Calculated properties

## α-AlF3(01-12) at its sixfold site, reaction Al(hfac)2* + F* → Al vacancy + AlF(hfac)2(g) at a top Al atom (originally bonded to 6 F), 1.92 nm² cell
rev-vdW-DF2//r2SCAN+rVV10 results
remark: not checked against measurements; a state may be metastable
E$_{des}$ of the etch product: 4.48 eV

## fluorinated monoclinic ZrO$_2$($\bar{1}$11) surface at a F coverage of 18.0 nm⁻², reaction Zr(NMe3)* + 4 F* → Zr vacancy + ZrF4(NMe3)(g) at a top Zr atom (originally bonded to 6 F; already out on the surface, 6.4 Å from its lattice site), in a rebuilt form of the surface, 1.33 nm² cell
rev-vdW-DF2//r2SCAN+rVV10 results
remark: not checked against measurements; the surface has many rebuilt forms, and lower ones may exist; the surface is metastable, as it has a lower form
E$_{des}$ of the etch product: 2.50 eV